Computed values

| Formula | System | Functional | Remark | Core-level Zn 2p3/2 binding energy (from the vacuum level of the adsorbate-free surface, calibrated to one measured line) [eV] |
|---|---|---|---|---|
| bare amorphous InGaZnO4 | surface Zn atom (bonded to 3 O, and to N of the adsorbate; 1.7 Å below the adsorbate-free surface's top heavy atom) beside intact adsorbed aniline, coverage 0.86 per nm² | HSE06 ΔSCF on r2SCAN+rVV10 geometries | its lab check passed, but had no case like this; one small patch, and a learned potential made the glass; its calibration, in a metal, may not carry over | 1027.57 |
| hydroxylated (0001) slab of wurtzite ZnO (bridging OH: 5.6 nm⁻²) | surface Zn atom (bonded to 3 O, and to Cl of the adsorbate; 1.3 Å below the adsorbate-free surface's top heavy atom) beside reacted AlMe2Cl (split into C2H6Al (on O) and Cl (on Zn)), coverage 0.92 per nm² | r2SCAN ΔSCF on r2SCAN+rVV10 geometries | its lab check passed, but had no case like this; the slab has an unscreened polarization field; the slab's own field lowers the top's lines by roughly 0.2 eV against the substrate's; its calibration, in a metal, may not carry over; other products may be lower | 1024.51 |